Computed values

hexagonal Mn6CaGe6 (No. 191)
functional: r2SCAN meta-GGA
first-neighbor distance r(Mn–Ge): 2.52 Å
NN Ge–Ge separation: 2.56 Å
first-neighbor distance r(Ca–Ge): 2.80 Å

X1-Er2SiO5
functional: r2SCAN meta-GGA
single-crystal elastic constant C44: 67.6 GPa
single-crystal elastic constant C55: 45.3 GPa
single-crystal elastic constant C66: 64.8 GPa
single-crystal elastic constant C15: -20.5 GPa
single-crystal elastic constant C25: 3.1 GPa
single-crystal elastic constant C35: -26.4 GPa

tetragonal Al5Ru4Co (No. 123)
functional: r2SCAN meta-GGA
average Bader volume per Co atom: 17.5 Å^3
average Bader volume per Ru atom: 21.6 Å^3
average Bader volume per Al atom: 5.1 Å^3

orthorhombic Sn3TlSr4 (No. 25)
functional: r2SCAN meta-GGA
number of electrons in occupied 6s states per Tl atom: 1.6
centre of gravity of the occupied Tl 6s states with respect to the Fermi energy: -6.54 eV
number of electrons in occupied 6p states per Tl atom: 2.8
centre of gravity of the occupied Tl 6p states with respect to the Fermi energy: -1.44 eV
number of electrons in occupied 5s states per Sn atom: 1.6
centre of gravity of the occupied Sn 5s states with respect to the Fermi energy: -7.17 eV